Computed values

monoclinic AlB2N3 (space group Cm, no. 8), under +1.2% shear between [010] and [100]
functional: rev-vdW-DF2
strain-induced change in total energy: 0.219 meV atom⁻¹
shear component of the stress tensor: 0.669 GPa

In3AlN4 (space group P3m1)
functional: GGA-PBE
Hill-averaged shear modulus G_H: 60.15 GPa
aggregate Young's modulus Y (VRH): 157.0 GPa
c11: 215.2 GPa
c12: 95.63 GPa
c13: 83.26 GPa